First-principles data

Calculations on the elementary step RuCl(CO)* + * → Ru(CO)* + Cl* on RuAl(100) with Al termination with optB88-vdW//rev-vdW-DF2 (remark: the same calculation in rev-vdW-DF2 missed its lab check) yield an ETS − EIS, with the adsorbed reactant as initial state of 0.32 eV.
Calculations on antipolar orthorhombic (Pbca) ZrO2 with Si on 6.25% of the cation sites and uncompensated vacancies on 3.12% of the O sites (stress-free, one quasi-random Zr30Si2O62 cell) with HSE06 on r2SCAN+rVV10 geometries (remark: not checked against measurements) yield a calculated electronic band gap (counting any defect levels) of 1.87 eV.
Calculations on a surface Ge atom (bonded to H and 2 Ge, and to C of the adsorbate; 1.4 Å below the adsorbate-free surface's top heavy atom) beside reacted acetic acid (inserted into a surface Ge-Si bond) on Si0.5Ge0.5(100), with OH on each dimer's Si and H on its Ge, on alternate sides of the row (coverage 0.82 per nm²) with r2SCAN+rVV10 (remark: one random arrangement of the alloy; other products may be lower) yield a Ge–H bond length of 1.55 Å, a length of the shortest germanium–germanium bond of 2.42 Å, a longest Ge-Ge bond distance of 2.44 Å and a distance from surface Ge to the bonded C atom of the adsorbate of 2.03 Å.
Calculations on an In atom (bonded to 6 O; to 5 O without the defect; 3.20 Å from the defect) at interstitial H (charge +1; as a hydroxyl; nearest metals Zn at 2.5 Å, In at 2.6 Å, In at 2.7 Å, In at 2.9 Å and In at 3.2 Å) in amorphous In-Ga-Zn-O (In:Ga:Zn = 2:1:1) with r2SCAN (remark: not checked against measurements; a learned potential made the glass; without the cell's charged background, about 0.2 eV higher per unit of positive charge; with the core hole its sign may differ) yield an initial-state indium 1s core-electron binding energy minus its mean value in the film without defects of 0.05 eV and a change in the atom's initial-state In 1s binding energy on introducing the defect of 0.07 eV.
With r2SCAN, we obtain for W replacing Ni at a (110) twin boundary in NiSi (MnP-type) (number of solute atoms per unit GB area = 1.47 nm⁻²) a shortest W–Si interatomic distance of 2.40 Å, a shortest W–Ni interatomic distance of 2.60 Å, a Bader charge on the tungsten solute of 0.21 e and an expansion normal to the boundary relative to the clean boundary of 0.07 Å.
Calculations on an ordered monolayer of the alcohol C12H26O (R-OH → RO* + H*, R = dodecyl, H* on a surface anion) on unmodified HfO2(-111) in the monoclinic phase (packing density 2.29 molecules/nm², 1 per supercell) with optB88-vdW on rev-vdW-DF2 geometries (remark: not checked against measurements) yield a reaction energy per molecule relative to the uncoated surface and gas-phase molecules (negative = favorable) of -2.91 eV.
Calculations on a surface Ti atom (bonded to 6 Si, and to 2 F of the adsorbate; level with the adsorbate-free surface's top heavy atom) beside intact adsorbed MoF6 on bare, unpassivated (001) surface of the C54 polymorph of TiSi2 (adsorbed at an areal density of 0.64/nm²) with RPBE ΔSCF on r2SCAN+rVV10 geometries (remark: its lab check passed, but had no case like this; the thin slab distorts; the surface is metastable, as it has a lower form; partly dissociated, with a bond stretched by over 18%; at best metastable, as a reacted form is lower; a bond of the surface opens) yield a Ti 2p3/2 core-level shift with respect to the substrate line of 0.95 eV.
Calculations on MoO2Cl2 adsorbed on a full inhibitor layer of hexanethiol (bound by HexSH + OH* → C6H13S* + H2O; 4.5 per nm²), less one molecule per cell, on a-Al2O3 (7.2 OH/nm²) (simulation cell cross-section 1.11 nm²) with HSE06-D3(BJ)//r2SCAN+rVV10 (remark: not checked against measurements; includes a rearrangement of the surface; one patch of a glass that a learned potential made; the slab has a lower form) yield a molecular adsorption energy (negative if bound) of -0.66 eV.
Calculations on the aqueous ligand exchange reaction [SiO2(OH)2]²⁻ + C3H6O3 → [SiO(C3H4O3)(OH)2]²⁻ + H2O (ligand, in any protonation state: L-lactate) with LC-ωPBE-D3(BJ)/SMD//B3LYP-D4 with no outer waters (remark: not checked against measurements, and ωB97M-V/SMD's mean absolute error on binding constants is 8.1 log units) yield a decadic logarithm of Keq at 25 °C of 14.6.
With LDA, we obtain for wurtzite-structure GaN with 8.33% of its cation sites occupied by La ((0001) film, equibiaxial strain 0%, one SQS realization (Ga44La4N48), single polarization domain) (remark: not checked against measurements) a piezoelectric tensor component e33 of 0.99 C m⁻², a piezoelectric tensor component e31 of -0.53 C m⁻², a piezoelectric tensor component e15 of -0.40 C m⁻² and a piezoelectric stress constant e31,f of a clamped thin film of -0.84 C m⁻².
Calculations on the gas-phase reaction SiMe(NMe2)3 + HF → SiF(NMe2)3 + CH4 with ωB97M-V//PBE0-D3(BJ) yield a ΔrH(298 K) of -165.5 kJ mol⁻¹, a Gibbs free energy change of the reaction at 298 K and 1 bar of -166 kJ mol⁻¹, a Gibbs free energy change of the reaction at 500 K and 1 bar of -166 kJ mol⁻¹ and a Gibbs free energy change of the reaction at 700 K and 1 bar of -165 kJ mol⁻¹.
Calculations on MoF6 on amorphous SiO2 with 2.1 trimethylsiloxy (OSiMe3) and 2.1 OH groups per nm² (coverage 0.69 per nm², reacted: split into MoCH3F5 (with CH3 from the surface, unbound) and F (on Si), 1 Mo-F bond opened) with HSE06-D3//r2SCAN+rVV10 (remark: not checked against measurements; one small patch, and a learned potential made the glass; the surface is metastable, as it has a lower form; other products may be lower) yield a ΔE_ads, reactive, from the gas phase (exothermic < 0) of -1.00 eV.